Computed values

DFT (PBEsol) predicts that the (111) surface of Sc4MgMn (space group F-43m) (no spin) has a surface formation energy of 1.16 J/m2.
r2SCAN meta-GGA gives TiZnN₂ (space group P4̄m2) a magnetic moment of 0.00 Bohr magnetons per atom.
r2SCAN meta-GGA gives MoMgN₂ (space group R3m) a formation energy of -1.03 eV/atom.
PBEsol+DMFT at 600 K, paramagnetic predicts that CuSiO₃ (space group Cmcm) (double counting: following, bands: pbesol, kelvin: 600) has a largest long-time local moment (z component, paramagnetic DMFT) of 0.86 μB and a largest single-axis instantaneous local moment from dynamical mean-field theory of 0.94 μB.
r2SCAN meta-GGA gives YGaTeO6 (space group P21) an average volume per atom of 12.0 Å³/atom.
r²SCANh gives fergusonite LaNbO4 (space group C2/c) a magnetic moment of 0.00 Bohr magnetons per atom.
r²SCAN+U gives the (011) surface of FeMoF6 (space group Imma) (remark: may be polar) a surface formation energy of 0.61 J/m2.
r2SCAN meta-GGA predicts that Ba₂Li₂B₁₅ (space group P4/mmm) has a density ρ of 3.84 g cm⁻³, an energy relative to competing phases of 18 meV/atom, an atomization energy per atom of 5.69 eV/atom and a N(E_F) of 0.06 per eV per atom.
r2SCAN meta-GGA gives WTaCa₂O₆ (space group P2₁/c) a magnetic moment of 0.00 Bohr magnetons per atom.
r2SCAN meta-GGA predicts that MnZnCuCaSe₄ (space group Pc) has an average volume per atom of 25.2 Å³/atom.
r²SCAN+rVV10 gives the (100) face of Be₄As₂S (space group P4̄m2) (remark: may be polar) a surface formation energy of 0.84 J/m2.
r2SCAN meta-GGA gives Zn₂Cu₃O₅ (space group C2/m) an average volume per atom of 10.0 Å³/atom.
r²SCAN+rVV10 predicts that ZrPb₂O₅ (space group P2₁/m) has a density ρ of 8.58 g cm⁻³, an energy relative to competing phases of 37 meV/atom and an atomization energy per atom of 5.41 eV/atom.
r2SCAN meta-GGA gives the (130) face of Nb₃SiC (space group Cmcm) a surface formation energy of 1.95 J/m2.
r2SCAN meta-GGA gives Ir₄₉W₃Hf₁₂ (space group Fm3̄m) an average volume per atom of 15.1 Å³/atom.
r²SCAN+rVV10 gives GaLiCs₂I₆ (space group Imm2) a density ρ of 4.23 g cm⁻³ and an atomization energy per atom of 2.68 eV/atom.
r²SCAN+rVV10 gives Ni9Cu3Ge10Si2 (space group Pm) an incompressibility of 132 GPa.
r²SCAN+U predicts that HfV4O6 (space group C2) has an average volume per atom of 11.0 Å³/atom.
r²SCAN+U gives Fe₅NaO₈ (space group P4₃32) a formation energy of -1.73 eV/atom.
r2SCAN meta-GGA gives the (110) face of RhCo₂ (space group I4/mmm) a surface formation energy of 2.34 J/m2.
r2SCAN meta-GGA predicts that SrCu2F6 (space group C2/m) has a maximum atomic magnetic moment μ_max of 0.75 μB, a saturation magnetization of 0.00 T and an E(lowest non-FM order) − E(FM) of -19 meV per magnetic atom.
r2SCAN meta-GGA gives Ni5Fe6SiO16 (space group P2/m) an average volume per atom of 10.0 Å³/atom.
r2SCAN meta-GGA gives Zr₃CaP₄ (space group R3̄m) a formation energy of -1.51 eV/atom.
r²SCAN+rVV10 gives Pt₃MoP₅ (space group Pca2₁) an average volume per atom of 15.4 Å³/atom.
PBEsol against the same mixture relaxed again gives Pd₅Ni₂Ca₉Li₂N₄ (space group Pmm2) (compare: mixture) a PBEsol energy relative to the mixture of competing phases of 75 meV/atom.
r2SCAN meta-GGA predicts that Sn₂RuSc (space group Cmcm) has a formation energy of -0.46 eV/atom.
HSE06 hybrid DFT predicts that Sr2YSbO6 (space group P21/c) has a theoretical direct band gap of 5.85 eV and a theoretical energy gap including spin-orbit interaction of 5.78 eV.
r²SCAN+U+rVV10 gives CrVF7 (space group C2) a density ρ of 3.76 g cm⁻³ and an energy relative to competing phases of 7 meV/atom.
r2SCAN meta-GGA predicts that TcO₃ (space group Pnma) has a formation energy of -1.39 eV/atom.
r²SCAN+rVV10 gives TeSe₅ (space group C2) a formation energy of -0.01 eV/atom.
r2SCAN meta-GGA gives IrNiY (space group Imma) an average volume per atom of 16.4 Å³/atom.
r²SCAN+rVV10 predicts that IrP₂O₅ (space group Cm) has a magnetic moment of 0.00 Bohr magnetons per atom.